compound; system; theory; remark; activation barrier from the adsorbed reactant [eV]
ring opening of cyclic C6* to a C6* chain on the Mo(110) surface; chain-C6: a chain of bare carbon atoms, ring-C6: a ring of bare carbon atoms; optB88-vdW//rev-vdW-DF2; "the same calculation in rev-vdW-DF2 missed its lab check; the saddle has no imaginary mode on a rigid slab; the barrier may be too low, as DFT didn't follow the whole path"; 0.70
elementary step CH2C(CH)OH* + * → CH2C(CH)O* + H* on Ru(0001); -; RPBE//rev-vdW-DF2; -; 0.77